[detailed balance with unit sticking on optB88-vdW//rev-vdW-DF2] SiBr3Cl adsorbed on Si-terminated hexagonal MoSi2(10-11) (remark: the same calculation in rev-vdW-DF2 missed its lab check on binding energies): lg(k_des/s⁻¹) at T = 200 °C = 10.7, lg(k_des/s⁻¹) at T = 300 °C = 11.7, lg(k_des/s⁻¹) at T = 400 °C = 12.4
[detailed balance with unit sticking on optB88-vdW//rev-vdW-DF2] Zn(C2H5)F adsorbed on Mo(110) (remark: the same calculation in rev-vdW-DF2 missed its lab check on binding energies; some starts fell apart, so it may be short-lived): lg(k_des/s⁻¹) at T = 200 °C = -2.2, lg(k_des/s⁻¹) at T = 300 °C = 1.1, lg(k_des/s⁻¹) at T = 400 °C = 3.5
[detailed balance with unit sticking on RPBE//rev-vdW-DF2] Al(CH3)2Cp adsorbed on Al/Ir-terminated IrAl(110) (remark: the same calculation in rev-vdW-DF2 missed its lab check on binding energies): lg(k_des/s⁻¹) at T = 200 °C = 8.8, lg(k_des/s⁻¹) at T = 300 °C = 11.0, lg(k_des/s⁻¹) at T = 400 °C = 12.4
[detailed balance with unit sticking on rev-vdW-DF2] CF2CCHC(CF2)OH adsorbed on Al-terminated θ-CuAl2(001) (remark: this method missed its lab check on binding energies; some starts fell apart, so it may be short-lived): lg(k_des/s⁻¹) at T = 200 °C = -14.6, lg(k_des/s⁻¹) at T = 300 °C = -8.5, lg(k_des/s⁻¹) at T = 400 °C = -4.3
[detailed balance with unit sticking on RPBE//rev-vdW-DF2] CH3NH2 on Ru(0001) (remark: the same calculation in rev-vdW-DF2 missed its lab check on binding energies): lg(k_des/s⁻¹) at T = 200 °C = 10.8, lg(k_des/s⁻¹) at T = 300 °C = 11.7, lg(k_des/s⁻¹) at T = 400 °C = 12.4
[detailed balance with unit sticking on RPBE//rev-vdW-DF2] atomic F adsorbed on Al/Rh-terminated RhAl(110) (remark: the same calculation in rev-vdW-DF2 missed its lab check on binding energies): lg(k_des/s⁻¹) at T = 200 °C = -31.4, lg(k_des/s⁻¹) at T = 300 °C = -23.5, lg(k_des/s⁻¹) at T = 400 °C = -17.9
[detailed balance with unit sticking on RPBE//rev-vdW-DF2] cyclo[CH2CH2CH2CHCH] adsorbed on Si/Ti-terminated Ti5Si3(0001) (remark: the same calculation in rev-vdW-DF2 missed its lab check on binding energies; its magnetic state may differ from rev-vdW-DF2's; the program warned about an electronic state): lg(k_des/s⁻¹) at T = 200 °C = 10.7, lg(k_des/s⁻¹) at T = 300 °C = 12.0, lg(k_des/s⁻¹) at T = 400 °C = 12.8
[detailed balance with unit sticking on optB88-vdW//rev-vdW-DF2] Ir(CO)2(acac) adsorbed on the (211) facet of Ir, acac: acetylacetonate (remark: the same calculation in rev-vdW-DF2 missed its lab check on binding energies): lg(k_des/s⁻¹) at T = 200 °C = -26.9, lg(k_des/s⁻¹) at T = 300 °C = -19.1, lg(k_des/s⁻¹) at T = 400 °C = -13.6
[detailed balance with unit sticking on rev-vdW-DF2] atomic I adsorbed on Ni-terminated δ-Ni2Si(100) (axes b < a < c) (remark: this method missed its lab check on binding energies): lg(k_des/s⁻¹) at T = 200 °C = -18.6, lg(k_des/s⁻¹) at T = 300 °C = -12.9, lg(k_des/s⁻¹) at T = 400 °C = -8.9
[detailed balance with unit sticking on r²SCAN+rVV10//rev-vdW-DF2] AlH2Cl on the Al/Co-terminated (110) surface of CoAl (remark: the same calculation in rev-vdW-DF2 missed its lab check on binding energies; the slab's lower magnetic state isn't used): lg(k_des/s⁻¹) at T = 200 °C = -26.7, lg(k_des/s⁻¹) at T = 300 °C = -19.3, lg(k_des/s⁻¹) at T = 400 °C = -14.1
[detailed balance with unit sticking on optB88-vdW//rev-vdW-DF2] HN(CH3)2 on the Al/Sc-terminated (111) surface of Al3Sc (remark: the same calculation in rev-vdW-DF2 missed its lab check on binding energies): lg(k_des/s⁻¹) at T = 200 °C = 4.8, lg(k_des/s⁻¹) at T = 300 °C = 6.8, lg(k_des/s⁻¹) at T = 400 °C = 8.2
[detailed balance with unit sticking on r²SCAN+rVV10//rev-vdW-DF2] SiI4 adsorbed on Si-terminated TiSi(210) (axes b < c < a) (remark: the same calculation in rev-vdW-DF2 missed its lab check on binding energies; an adsorbate has partly split; some starts fell apart, so it may be short-lived): lg(k_des/s⁻¹) at T = 200 °C = -11.1, lg(k_des/s⁻¹) at T = 300 °C = -6.4, lg(k_des/s⁻¹) at T = 400 °C = -3.1